Simulation summary

crystal; symmetry; system; experiment; theory; remark; result
cubic Ir₃O₄; Fd-3m; -; -; PBE; -; magnetization M 0.00 μB/atom
PbSbS2Br; C2/m; +2% uniaxial strain along [100]; -; r2SCAN+rVV10; -; average volume per atom 28.4 A^3/atom
monoclinic CdPbO₂; C2/m; -; -; rev-vdW-DF2; -; "crystallographic density Dx 9.029 g/cm³; average nearest-neighbor distance 2.252 Å; a-axis length 5.027 Å; unit-cell parameter b 4.964 Å; c-axis lattice parameter 10.38 Å; β (conventional cell) 92.73 °"
cubic Cs3Sb; Fm-3m; +2.4% uniaxial strain along [110], other dimensions held; unstrained Cs3Sb (DO3, Fm-3m): band gap = 1.6 eV; HSE06@PBE; -; calculated band gap 1.43 eV
trigonal InCaAs; P3m1; -; -; SevenNet-0+D3(BJ) (machine-learned potential); -; lowest optical phonon frequency at Γ (imaginary shown as negative) 125.5 cm-1
Ga3Al2As4P; R3m; -; -; PET-OMat-S (machine-learned potential); -; lowest optical phonon frequency at Γ (imaginary shown as negative) 46.87 cm-1
trigonal TiZrHfO₆; P3m1; -; -; PBEsol; -; electron band mass 1.70 m0
trigonal ordered In₀.₅Al₀.₅N; P3m1; under uniaxial strain of -0.5% in the [0001] direction; In0.5Al0.5N (alloy, wurtzite, P63mc): optical gap = 2.56 eV (film, sputtered on sapphire, degenerate n-type 10^20-10^21 cm-3, Burstein-Moss shifted); HSE06@PBE; -; calculated band gap 2.10 eV
rhombohedral ordered Ge₀.₅Si₂.₅N₄; R-3m; (0001) in-plane biaxial strain of +0.8%; -; PBE; -; average volume per atom 8.9 A^3/atom
AuSbSe2; R3m; -; -; r²SCAN; doubtful: it includes the strain energy of another functional's geometry; formation enthalpy -0.02 eV atom⁻¹
trigonal zinc germanium nitride; P3m1; +2.4% strain along the [11-20] axis, no transverse cell relaxation; -; PBE; -; "average nearest-neighbor distance 1.900 Å; shortest center-to-vertex distance in the Ge coordination polyhedron 1.803 Å; largest Ge–ligand distance in the first coordination shell 2.022 Å"
trigonal cobalt(II) chloride; P-3m1; lattice fixed to that of CoBr₂; unstrained CoCl2 (R-3m): ordered moment = 3.15 μB (for Co, 4.2 K); rVV10; -; maximum atom-resolved spin moment 2.537 Bohr magnetons
Gd2FeSbO7; Imma; -; -; PBE+U; -; formation enthalpy -2.84 eV atom⁻¹
MgZnF4; Cmmm; -0.8% uniaxial strain along [010]; -; LDA; -; calculated direct band gap 4.930 eV
MoSe2; -; sheet; -; WC; -; ionization potential 5.35 eV
Al2SeS; P-6m2; -; -; PBE+D3; -; average volume per atom 23.5 A^3/atom